r2SCAN+rVV10 run on Cs2 Ge2 Hf1 O6 (R-3m) finished: energy of formation = -2.4 eV per atom
r2SCAN run on C4 Mo1 V3 (P6₃/mmc) finished: bulk modulus = 323 GPa
HSE06 run on Al1 As1 Se1 Zn1 (R3m) finished: complexity factor of the electrons in HSE06 = 1, electron mass in HSE06, in the lightest direction = 0.14 mₑ, electron mass in HSE06, in the heaviest direction = 0.16 mₑ, least vertical distance from the electrons' band to the next, near its edge, in HSE06 = 0.81 eV, assured complexity factor of the electrons in HSE06 = 1, assured density-of-states mass of the electrons in HSE06 = 0.15 mₑ
r2SCAN run on ZrRu3C (Pm-3m) finished: volume = 14 Å³ per atom
r2SCAN+rVV10 run on As1 Pd1 Se1 (Pbcn) finished: bulk modulus = 61 GPa
r2SCAN+U+rVV10 run on Cu2 O3 Si1 (Pmmn) finished: calculated band gap = 0.3 eV
r2SCAN+rVV10 with the gap of HSE06, with independent particles run on Cd2 Cs1 Mg1 Rb1 Te4 (Ima2) finished: film's extinction coefficient k at 248 nm = 1.69, film's refractive index n at 248 nm = 2.81
r2SCAN run on Be3 Co4 Ti1 (P4/mmm) finished: energy of formation = -0.3 eV per atom